## W3MoSi8 [P2/m], As substituting for Si (site 4 of 4), 1 in 16
DFT-PBE results
near-Fermi-level density of states (DOS, window half-width ≈ 0.4 eV): 0.178 states/eV per atom

## Mn<sub>4</sub>Co<sub>3</sub>NiAl<sub>4</sub>Si<sub>4</sub> [P-43m, no. 215]
DFT-PBEsol results
remark: doubtful
near-Fermi-level density of states (DOS, window half-width ≈ 0.4 eV): 0.582 states/eV per atom

## WTiTe<sub>4</sub> [P-6m2, no. 187]
rev-vdW-DF2 results
remark: doubtful: the average over energy may be far from the value at the Fermi level itself, and can even change the other way
near-Fermi-level density of states (DOS, window half-width ≈ 0.4 eV): 0.446 states/eV per atom

## TaNbCN [P3m1, no. 156]
DFT-PBEsol results
near-Fermi-level density of states (DOS, window half-width ≈ 0.4 eV): 0.489 states/eV per atom

## Ti<sub>3</sub>InN<sub>4</sub> [Pm-3m, no. 221], neutral Ti antisite on the In site, 32-atom simulation cell
DFT-PBEsol results
near-Fermi-level density of states (DOS, window half-width ≈ 0.4 eV): 0.389 states/eV per atom

## TaMoN2 [P-3m1], neutral C interstitial, 32-atom cell
DFT-r2SCAN results
near-Fermi-level density of states (DOS, window half-width ≈ 0.4 eV): 0.394 states/eV per atom

## TlGaSeTe, sheet
DFT-r2SCAN results
near-Fermi-level density of states (DOS, window half-width ≈ 0.4 eV): 0.079 states/eV per atom

## ZnNi2O4 [I41/a]
DFT-PBEsol results
near-Fermi-level density of states (DOS, window half-width ≈ 0.4 eV): 0.532 states/eV per atom
spin polarisation in the vicinity of the Fermi level: 80.95 %
maximum site-projected spin moment: 0.747 μB

## TaWMo<sub>2</sub>P<sub>4</sub> [Amm2, no. 38]
DFT-r2SCAN results
near-Fermi-level density of states (DOS, window half-width ≈ 0.4 eV): 0.395 states/eV per atom

## Pt<sub>3</sub>Ge<sub>2</sub> [Cmcm, no. 63]
DFT-PBE results
near-Fermi-level density of states (DOS, window half-width ≈ 0.4 eV): 0.411 states/eV per atom

## SrAgNiAs<sub>2</sub> [I-4m2, no. 119], P substitutional on As, 10% P doping, +2% biaxial strain in the (001) plane
DFT-PBE results
near-Fermi-level density of states (DOS, window half-width ≈ 0.4 eV): 0.466 states/eV per atom

## HfNbS<sub>4</sub> [P-3m1, no. 164], Bi substitutional on S (next to 3 Nb), Bi doping level: 25%
DFT (LDA) results
near-Fermi-level density of states (DOS, window half-width ≈ 0.4 eV): 0.422 states/eV per atom

## Hf<sub>3</sub>TiC<sub>2</sub>N<sub>2</sub> [P4mm, no. 99], F substitutional on N (next to 2 Hf and 4 Ti), 1 out of 8
DFT-PBE results
near-Fermi-level density of states (DOS, window half-width ≈ 0.4 eV): 0.259 states/eV per atom

## Heusler LiAg2In [Fm-3m]
DFT-PBEsol results
remark: doubtful
near-Fermi-level density of states (DOS, window half-width ≈ 0.4 eV): 0.294 states/eV per atom

## fluorite-type cobalt disilicide [Fm-3m, no. 225], neutral interstitial N, 24-atom simulation cell
DFT-PBEsol results
near-Fermi-level density of states (DOS, window half-width ≈ 0.4 eV): 0.314 states/eV per atom

## Ge<sub>5</sub>C<sub>3</sub> [Cm, no. 8], As substitutional on C (site 2 of 3), As doping level: 11.1%
DFT-PBE results
near-Fermi-level density of states (DOS, window half-width ≈ 0.4 eV): 0.180 states/eV per atom

## ReTiSr2O6 [No. 225], point defect Ca_Sr, substitution level 1/8
DFT-PBE results
near-Fermi-level density of states (DOS, window half-width ≈ 0.4 eV): 0.343 states/eV per atom
spin polarisation in the vicinity of the Fermi level: 18.38 %
total spin moment per cell: 5.231 μB
maximum site-projected spin moment: 1.030 μB

## Si<sub>3</sub>CSn<sub>2</sub> [P3m1, no. 156]
DFT-r2SCAN results
near-Fermi-level density of states (DOS, window half-width ≈ 0.4 eV): 0.116 states/eV per atom

## Ti<sub>7</sub>C<sub>3</sub>N<sub>4</sub> [R3m, no. 160], S substitutional on N (site 3 of 4), S doping level: 8.33%
DFT-r2SCAN results
near-Fermi-level density of states (DOS, window half-width ≈ 0.4 eV): 0.315 states/eV per atom

## InPbTe2 [R-3m], Cl substituting for Te, 12.5% Cl
DFT-PBE results
near-Fermi-level density of states (DOS, window half-width ≈ 0.4 eV): 0.434 states/eV per atom

## Ga<sub>6</sub>N<sub>5</sub>P [P3m1, no. 156]
vdW-DF-C09 results
near-Fermi-level density of states (DOS, window half-width ≈ 0.4 eV): 0.046 states/eV per atom

## MgLuIn<sub>3</sub>Ga<sub>3</sub> [P-4m2, no. 115]
PBE+D4 results
near-Fermi-level density of states (DOS, window half-width ≈ 0.4 eV): 0.427 states/eV per atom

## Lu<sub>2</sub>HgCd [I4/mmm, no. 139]
DFT-PBE results
near-Fermi-level density of states (DOS, window half-width ≈ 0.4 eV): 0.730 states/eV per atom

## Hf<sub>3</sub>W<sub>3</sub>C<sub>5</sub> [Cm, no. 8]
PBEsol+SOC results
near-Fermi-level density of states (DOS, window half-width ≈ 0.4 eV): 0.359 states/eV per atom

## Al<sub>2</sub>NAs [P3m1, no. 156]
PBE+D3(BJ) results
near-Fermi-level density of states (DOS, window half-width ≈ 0.4 eV): 0.113 states/eV per atom

## CoPdNi [P3m1, no. 156], neutral vacant Pd site, 27-atom simulation cell
DFT-PBEsol results
near-Fermi-level density of states (DOS, window half-width ≈ 0.4 eV): 1.228 states/eV per atom
spin polarisation in the vicinity of the Fermi level: -65.74 %
total spin moment per cell: 25.21 μB
maximum site-projected spin moment: 1.915 μB

## C15b Be<sub>5</sub>Au, Si substitutional on Be (6-fold site), Si doping level: 5%
DFT-PBE results
near-Fermi-level density of states (DOS, window half-width ≈ 0.4 eV): 0.174 states/eV per atom

## Zr2SSe2Te [P3m1], Bi substituting for Te (site 2 of 2), 1 in 8
DFT (LDA) results
near-Fermi-level density of states (DOS, window half-width ≈ 0.4 eV): 0.511 states/eV per atom

## MoSi [P213]
r2SCAN+rVV10 results
remark: doubtful: the average over energy may be far from the value at the Fermi level itself, and can even change the other way
near-Fermi-level density of states (DOS, window half-width ≈ 0.4 eV): 0.608 states/eV per atom

## L10 PdPt [P4/mmm], neutral O interstitial, 32-atom cell
DFT-r2SCAN results
remark: doubtful
near-Fermi-level density of states (DOS, window half-width ≈ 0.4 eV): 1.322 states/eV per atom

## rock-salt titanium mononitride [Fm-3m, no. 225]
LAK results
near-Fermi-level density of states (DOS, window half-width ≈ 0.4 eV): 0.390 states/eV per atom

## Ti<sub>4</sub>AlGeC<sub>2</sub> [P-6m2, no. 187], with -1.2% equibiaxial strain parallel to (0001) in the ordered crystal's frame
DFT-PBE results
near-Fermi-level density of states (DOS, window half-width ≈ 0.4 eV): 0.405 states/eV per atom